First-principles data

Task: estimate the LDA result for Cs₂AgCrCl₆ (P3̄m1) (ε_[112̄0] = -2%, uniaxial).
Answer: highest spin magnetic moment among all atomic sites 3.050 μ_B, total energy per atom referenced to zero strain 1.254 meV atom⁻¹ and uniaxial stress (tension positive) -0.814 GPa